Calculated properties

## Ca$_4$GeS$_5$, (100)-oriented film, ~9 Å thick, indexed on the ordered crystal's axes, outermost Ca replaced by Pb
HSEsol results
ionization potential: 4.78 eV

## ScIn$_3$AlN$_5$(100) (space group Imm2), 6.9 Å slab
vdW-DF3-opt1 results
ionization potential: 5.15 eV

## InSiO3 (space group P-31m), (11-20) surface, 9.5 Å film
mBEEF results
ionization potential: 7.58 eV

## BaCu2Se2 (space group P-3m1), (11-20) surface, 4.2 Å film
HISS+SOC results
ionization potential: 4.17 eV

## Ca$_2$MnBr$_6$, point defect Mn$_{\mathrm{Ca}}^{×}$ in a sheet, calculated in a cell of 27 atoms
MS1 results
ionization potential: 6.68 eV

## Cd5STe4 (space group Imm2), (100) surface, 4.5 Å film
WC results
ionization potential: 5.52 eV

## Ag$_2$HgGeSeTe$_3$(010) (space group Cm), 4.4 Å slab
HSE06 results
ionization potential: 6.03 eV

## SrCaGe (space group P4/nmm), (100) surface, 12.2 Å film
HISS results
ionization potential: 3.01 eV

## MgS(10$\bar{1}$0) (space group P6$_3$mc), 6.9 Å slab
PBEsol results
ionization potential: 6.66 eV

## Pb2STe (space group R3m), (11-20) surface, 10.6 Å film
r²SCAN+rVV10+SOC results
ionization potential: 4.77 eV

## AgIn2AsSe2 (space group I-4m2), (100) surface, 8.5 Å film
HSE06 results
ionization potential: 5.03 eV

## vacancy-ordered double perovskite Rb$_2$ZrCl$_6$(111), 11.7 Å slab
LDA results
ionization potential: 7.02 eV